intermetallic FePt<sub>2</sub>Al<sub>4</sub> [R-3m, rhombohedral] / DFT-r2SCAN / principal EFG component V<sub>zz</sub> at the Pt site: 5.49 ×10²¹ V/m² / Pt-site field-gradient asymmetry parameter: 0.32
intermetallic Sc<sub>5</sub>Mg<sub>2</sub>RhPt<sub>2</sub> [P4/mbm, tetragonal] / DFT-r2SCAN / principal EFG component V<sub>zz</sub> at the Pt site: -21.8 ×10²¹ V/m² / Pt-site field-gradient asymmetry parameter: 0.97
AgHg(CO<sub>3</sub>)<sub>2</sub> [C2/c, monoclinic] / DFT-r2SCAN / principal EFG component V<sub>zz</sub> at the C site: 3.20 ×10²¹ V/m²
intermetallic MnAu<sub>2</sub>Zn<sub>3</sub> [Cmmm, orthorhombic] / DFT-r2SCAN / principal EFG component V<sub>zz</sub> at the Au site: 8.98 ×10²¹ V/m² / Au-site field-gradient asymmetry parameter: 0.34